Task: estimate the DFT-r2SCAN result for Ga₂SeS₂ (Cc).
Answer: band centre from the valence band top (filled shells, S 3p) -3.63 eV

Task: estimate the r²SCAN+rVV10 result for CsAcTe4 (P4/nbm).
Answer: band centre from the valence band top (filled shells, Te 5s) -10.95 eV, electrons per atom (filled shells, Te 5p) 4.4 and band centre from the valence band top (filled shells, Te 5p) -2.44 eV

Q: What does r²SCAN+rVV10 give for TlTbP2Se6 (P21)?
A: The band centre from the valence band top (filled shells, Se 4p) is -2.58 eV.

Task: estimate the r²SCAN+rVV10 result for CdTl₂Br₈ (C2/m).
Answer: band centre from the valence band top (filled shells, Br 4p) -1.37 eV

Task: estimate the r²SCAN+rVV10 result for SrTlBr₂Cl (Cmcm).
Answer: band centre from the valence band top (filled shells, Cl 3p) -1.97 eV

Task: estimate the DFT-r2SCAN result for Ag3SbS4 (I-42m).
Answer: band centre from the valence band top (filled shells, S 3p) -3.13 eV

Q: What does r²SCAN+rVV10 give for K2GeSe4 (P21/c)?
A: The band centre from the valence band top (filled shells, Se 4p) is -1.82 eV.

Task: estimate the r²SCAN+rVV10 result for Ga₂Te₂Se (Cc).
Answer: band centre from the valence band top (filled shells, Te 5p) -2.59 eV, electrons per atom (filled shells, Se 4p) 4.5 and band centre from the valence band top (filled shells, Se 4p) -2.18 eV

Task: estimate the DFT-r2SCAN result for Na2SnIr2S6 (C2/m).
Answer: band centre from the valence band top (filled shells, S 3p) -3.25 eV

Task: estimate the r²SCAN+rVV10 result for Ac₆AsP₅ (C2/m).
Answer: band centre from the valence band top (filled shells, As 4p) -1.20 eV, electrons per atom (filled shells, P 3p) 3.9 and band centre from the valence band top (filled shells, P 3p) -1.28 eV

Task: estimate the r²SCAN+rVV10 result for AuAsS₄ (P1̄).
Answer: band centre from the valence band top (filled shells, S 3p) -2.74 eV

Q: What does r²SCAN+rVV10 give for K₂TeI₆ (P2₁/c)?
A: The band centre from the valence band top (filled shells, I 5p) is -1.24 eV.

Task: estimate the r²SCAN+rVV10 result for GaIrSe3 (P21/m).
Answer: band centre from the valence band top (filled shells, Se 4p) -3.46 eV

Task: estimate the r²SCAN+U result for PuCaRbCl₆ (P3̄1c).
Answer: band centre from the valence band top (filled shells, Cl 3p) -2.69 eV

Q: What does r²SCAN+U+rVV10 give for InCoTlCl₆ (C2)?
A: The band centre from the valence band top (filled shells, In 5s) is -6.72 eV, the electrons per atom (filled shells, In 5p) is 1.4, the electrons per atom (filled shells, Cl 3p) is 5.5 and the band centre from the valence band top (filled shells, Cl 3p) is -2.15 eV.

Q: What does DFT-r2SCAN give for Ga₂FeS₄ (I4̄)?
A: The band centre from the valence band top (filled shells, S 3p) is -3.58 eV.

Task: estimate the r²SCAN+rVV10 result for Sn₃BaS₆ (P2₁/m).
Answer: band centre from the valence band top (filled shells, S 3p) -2.62 eV

Q: What does r²SCAN+U+rVV10 give for TlNiRhCl6 (P312)?
A: The band centre from the valence band top (filled shells, Rh 4d) is -2.09 eV, the electrons per atom (filled shells, Cl 3p) is 5.4 and the band centre from the valence band top (filled shells, Cl 3p) is -2.79 eV.

Task: estimate the DFT-r2SCAN result for Cd₂GeP₄ (Pnma).
Answer: band centre from the valence band top (filled shells, P 3p) -3.53 eV

Task: estimate the r²SCAN+rVV10 result for La₄Te₃S₄ (C2/m).
Answer: band centre from the valence band top (filled shells, Te 5p) -1.40 eV, electrons per atom (filled shells, S 3p) 4.7 and band centre from the valence band top (filled shells, S 3p) -1.88 eV

Q: What does r²SCAN+rVV10 give for NpAuRbTe₃ (Cmcm)?
A: The band centre from the valence band top (filled shells, Np 5f) is -0.97 eV, the electrons per atom (filled shells, Te 5s) is 1.7, the band centre from the valence band top (filled shells, Te 5s) is -10.62 eV, the electrons per atom (filled shells, Te 5p) is 4.5 and the band centre from the valence band top (filled shells, Te 5p) is -2.05 eV.

Q: What does r²SCAN+U give for URb₂SCl₅ (I4mm)?
A: The band centre from the valence band top (filled shells, S 3p) is -0.31 eV, the electrons per atom (filled shells, Cl 3p) is 5.4 and the band centre from the valence band top (filled shells, Cl 3p) is -2.31 eV.

Task: estimate the r²SCAN+rVV10 result for SnK₂S₂ (P2₁/c).
Answer: band centre from the valence band top (filled shells, S 3p) -1.93 eV

Q: What does r²SCAN+rVV10 give for PbLiRbS₂ (C2/m)?
A: The band centre from the valence band top (filled shells, S 3p) is -1.53 eV.

Q: What does r²SCAN+rVV10 give for Sr₂KSbCl₈ (P2/m)?
A: The band centre from the valence band top (filled shells, Cl 3p) is -1.94 eV.

Task: estimate the r²SCAN+rVV10 result for CrPSeS3 (C2/m).
Answer: band centre from the valence band top (filled shells, S 3p) -2.81 eV

Task: estimate the DFT-r2SCAN result for AgP₂HS₆ (C2/c).
Answer: band centre from the valence band top (filled shells, S 3p) -2.87 eV

Q: What does r²SCAN+rVV10 give for RhPbCsCl₆ (P312)?
A: The band centre from the valence band top (filled shells, Rh 4d) is -2.24 eV, the electrons per atom (filled shells, Cl 3p) is 5.4 and the band centre from the valence band top (filled shells, Cl 3p) is -2.62 eV.

Task: estimate the r²SCAN+rVV10 result for K2Cu2NpTe4 (C2/m).
Answer: band centre from the valence band top (filled shells, Np 5f) -1.28 eV, electrons per atom (filled shells, Te 5s) 1.7, band centre from the valence band top (filled shells, Te 5s) -11.04 eV, electrons per atom (filled shells, Te 5p) 4.7 and band centre from the valence band top (filled shells, Te 5p) -2.62 eV

Task: estimate the r²SCAN+rVV10 result for CuTlKCl₃ (Cmcm).
Answer: band centre from the valence band top (filled shells, Cu 3d) -0.78 eV, electrons per atom (filled shells, Cl 3p) 5.6 and band centre from the valence band top (filled shells, Cl 3p) -3.73 eV

Task: estimate the r²SCAN+rVV10 result for IrInSe₃ (R3̄).
Answer: band centre from the valence band top (filled shells, Se 4p) -3.19 eV

Q: What does r²SCAN+rVV10 give for Sn2SeS3 (Pmn21)?
A: The band centre from the valence band top (filled shells, S 3p) is -2.17 eV.